hexagonal NTa (P-6m2), WC-type crystal, [0001] compressive loading, cell otherwise free to relax by RPBE -> true compressive stress (at 12% compressive strain) 121.1 GPa, true compressive stress (at 14% compressive strain) 148.6 GPa, true compressive stress (at 16% compressive strain) 178.3 GPa, true compressive stress (at 18% compressive strain) 210.3 GPa, true compressive stress (at 20% compressive strain) 245.7 GPa
cubic W (Im-3m), compressive loading in the [111] direction, uniaxial stress state by DFT-PBEsol -> true compressive stress (at 12% compressive strain) 86.7 GPa, true compressive stress (at 14% compressive strain) 111.8 GPa, true compressive stress (at 16% compressive strain) 140.6 GPa